{"compound": "pristine (0001) facet of Co", "system": "ordered monolayer of the amine C4H11N (R-NH2 → RNH2*, R = butyl), 4.76 molecules per nm², 1 per cell", "method": "BEEF-vdW on rev-vdW-DF2 geometries", "remark": "not checked against measurements; uncertain by about 0.2 μB", "coating-induced spin moment change of the ferromagnetic slab [μB per molecule]": -0.3}